First-principles data

- an O vacancy near the interface of amorphous SiO2 on amorphous InGaZnO4 (model 2), 0.5 Å into the amorphous InGaZnO4 from interface 2: hybrid DFT (HSE06) (remark: one site in one model; one charge is only metastable; the defect moves or rebonds away from this site; a lower structure may be missing; this method missed its lab check) trap energy E_T − E_V for the +2/+1 transition, with respect to the a-InGaZnO4 valence band 4.69 eV